DFT results

We ran r²SCAN+rVV10 with HSE06 band edges on the trigonal HfS2(0001)/trigonal SrSb2O6(11-20) interface and found that its valence band offset ΔEv (positive if lower in the substrate) is 2.00 eV and its conduction band offset ΔEc (positive if lower in the substrate) is -1.01 eV. When the orthorhombic Ag2BaSnS4(010)/orthorhombic Ag3PSe4(010) interface is calculated with r²SCAN+rVV10 with HSE06 band edges, the valence band offset ΔEv (positive if lower in the substrate) is 0.42 eV and the conduction band offset ΔEc (positive if lower in the substrate) is 0.41 eV. When the tetragonal ZnSnP2(100)/tetragonal AlInAs2(001) [zincblende (100)] interface, fit 3 is calculated with r²SCAN+rVV10 (remark: not checked against measurements), the valence band offset ΔEv (positive if lower in the substrate) is 0.03 eV and the conduction band offset ΔEc (positive if lower in the substrate) is 0.18 eV. When I-42d CdSiAs2(110) on F-43m CuBr(110) is calculated with HSE06 (remark: this method missed its lab check), the valence band offset ΔEv (positive if lower in the substrate) is 0.23 eV and the conduction band offset ΔEc (positive if lower in the substrate) is -0.49 eV. We ran r²SCAN+rVV10 with HSE06 band edges on the cubic CeO2(110)/orthorhombic CaSnO3(100) interface and found that its valence band offset ΔEv (positive if lower in the substrate) is 1.07 eV and its conduction band offset ΔEc (positive if lower in the substrate) is 0.34 eV. When Ibam SiS2(010) on I-42d CuInTe2(001) is calculated with r²SCAN+rVV10 with HSE06 band edges, the valence band offset ΔEv (positive if lower in the substrate) is -1.29 eV and the conduction band offset ΔEc (positive if lower in the substrate) is 1.76 eV. When the cubic GaAs(110)/orthorhombic LaFeO3(100) interface is calculated with r²SCAN+rVV10 with HSE06 band edges, the valence band offset ΔEv (positive if lower in the substrate) is 2.65 eV and the conduction band offset ΔEc (positive if lower in the substrate) is 0.30 eV. When the cubic Y2O3(110)/monoclinic InTaO4(110) interface is calculated with r²SCAN+rVV10 with HSE06 band edges, the valence band offset ΔEv (positive if lower in the substrate) is 0.34 eV and the conduction band offset ΔEc (positive if lower in the substrate) is 0.66 eV. When the tetragonal LaCuOSe(100)/cubic GaSb(110) interface is calculated with r²SCAN+rVV10 with HSE06 band edges, the valence band offset ΔEv (positive if lower in the substrate) is -0.64 eV and the conduction band offset ΔEc (positive if lower in the substrate) is 1.37 eV. When the tetragonal SrZnF4(001)/tetragonal AlInP2(001) [zincblende (100)] interface is calculated with r²SCAN+rVV10 with HSE06 band edges, the valence band offset ΔEv (positive if lower in the substrate) is -5.86 eV and the conduction band offset ΔEc (positive if lower in the substrate) is -0.39 eV. When I41/amd ZrSiO4(110) on Pm-3m Ca3PN(100) is calculated with r²SCAN+rVV10 with HSE06 band edges, the valence band offset ΔEv (positive if lower in the substrate) is -5.42 eV and the conduction band offset ΔEc (positive if lower in the substrate) is -0.55 eV. We ran r²SCAN+rVV10 with HSE06 band edges on the cubic BeS(110)/orthorhombic LaScO3(001) interface and found that its valence band offset ΔEv (positive if lower in the substrate) is 2.42 eV and its conduction band offset ΔEc (positive if lower in the substrate) is 0.66 eV. When the cubic ZnTe(100)/tetragonal InGaAs2(001) [zincblende (100)] interface, fit 4 is calculated with r²SCAN+rVV10 with dielectric-dependent hybrid r²SCAN band edges (remark: not checked against measurements), the valence band offset ΔEv (positive if lower in the substrate) is -0.05 eV and the conduction band offset ΔEc (positive if lower in the substrate) is 1.66 eV. We ran r²SCAN+rVV10 with HSE06 band edges on the tetragonal TmOI(001)/cubic K2O(111) interface (remark: 4f levels left out) and found that its valence band offset ΔEv (positive if lower in the substrate) is -2.97 eV and its conduction band offset ΔEc (positive if lower in the substrate) is -2.17 eV. When the cubic InSb(100)/orthorhombic CaBr2(010) interface is calculated with r²SCAN+rVV10 with HSE06 band edges, the valence band offset ΔEv (positive if lower in the substrate) is 3.08 eV and the conduction band offset ΔEc (positive if lower in the substrate) is -2.72 eV. We ran r²SCAN+rVV10 with dielectric-dependent hybrid r²SCAN band edges on the cubic InAs(110)/tetragonal AlInAs2(100) [zincblende (110)] interface (remark: not checked against measurements) and found that its valence band offset ΔEv (positive if lower in the substrate) is 0.27 eV and its conduction band offset ΔEc (positive if lower in the substrate) is -1.03 eV.